Simulation summary

Within OFR2, a neutral Ge vacancy (site 3 of 3) in Y2Pt3PdGe4 (P-4m2) (30-atom cell, from the pure elements) (remark: doubtful: it includes the strain energy of another functional's geometry) is found to have an E_form of 2.30 eV.

Within HSE06 hybrid DFT, NbMo3Fe8 (P3m1) is found to have an electronic density of states near the Fermi level (within about 0.4 eV) of 0.383 states/eV per atom, a spin polarization near the Fermi level of 18.71 % and a largest on-site spin moment of 2.963 μB.